Simulation summary

At the VASP (HSE06, coarse mesh) level, GaSb at +1.4% strain shows a radiative B coefficient of 1.98 10⁻¹⁰ cm³/s, a log10 of the direct hole-hole-electron Auger recombination coefficient of -28.43 cm⁶/s and a height of the lowest X or L valley of 0.264 eV.
According to VASP (HSE06, coarse mesh), InAs under +2% strain has a radiative B coefficient of 0.416 10⁻¹⁰ cm³/s, a log10 of the direct hole-hole-electron Auger recombination coefficient of -25.94 cm⁶/s and a height of the lowest X or L valley of 1.20 eV.